DFT results

Calculations on GeZr2O6 in C222 with SevenNet-0 (machine-learned potential) yield a formation energy from the elements of -2.6 eV per atom.
With SevenNet-l3i5 (machine-learned potential), we obtain for orthorhombic CrCoB₂ in Pmn2₁, No. 31 a formation energy from the elements of -0.5 eV per atom.
Calculations on trigonal YLuO₃ in P3m1, No. 156 with DFT (PBE) yield a formation energy from the elements of -3.5 eV per atom.
Calculations on HT-clinoenstatite MgSiO₃ with DFT-LDA (remark: doubtful: it includes the strain energy of another functional's geometry) yield a formation energy from the elements of -3.2 eV per atom. Measurements on MgSiO3 (enstatite (α1), Pbca) find a formation enthalpy of -1550 kJ/mol (298 K).
With DFT (PBEsol), we obtain for Mg4TeO7 in F-43m a formation energy from the elements of -2.1 eV per atom.
Calculations on orthorhombic FePtNi₂ in Cmmm, No. 65 with revPBE (remark: doubtful: it includes the strain energy of another functional's geometry) yield a formation energy from the elements of -0.1 eV per atom.
With rev-vdW-DF2, we obtain for hexagonal NiVN₂Br₂ in P6̄m2, No. 187 a formation energy from the elements of -0.2 eV per atom.
Calculations on orthorhombic HfNb₃O₈ in Immm, No. 71 with PW91 (remark: doubtful: it includes the strain energy of another functional's geometry) yield a formation energy from the elements of -2.7 eV per atom.
With r2SCAN meta-GGA, we obtain for Sn2Ge3Si3 in Pm a formation energy from the elements of 0.1 eV per atom.
Calculations on rhombohedral ordered Mg₀.₅Cd₀.₅S in R3̄m, No. 166 with DFT (PBE) yield a formation energy from the elements of -1.0 eV per atom.
With DFT-LDA, we obtain for GeScSbTe4 in R3m (remark: doubtful: it includes the strain energy of another functional's geometry) a formation energy from the elements of -0.5 eV per atom.
With WC, we obtain for tetragonal RuCuAl₄ in P4/mmm, No. 123 (remark: doubtful: it includes the strain energy of another functional's geometry) a formation energy from the elements of -0.3 eV per atom.
With PBE+U, we obtain for tetragonal ScFe₂O₄ in I4₁/a, No. 88 a formation energy from the elements of -2.2 eV per atom.
Calculations on hexagonal Rb₄PCl in P6̄m2, No. 187 with PET-MAD-S 1.6 (machine-learned potential) yield a formation energy from the elements of -0.9 eV per atom.
Calculations on hexagonal SrO in P6₃/mmc, No. 194 (started as wurtzite) with DFT (PBEsol) yield a formation energy from the elements of -2.8 eV per atom. As measured, SrO (Fm-3m) has a formation enthalpy of -592 kJ/mol (298 K).
Calculations on monoclinic Ti₂RuCu in P2₁/m, No. 11 with PET-OMat-S (machine-learned potential) yield a formation energy from the elements of -0.2 eV per atom.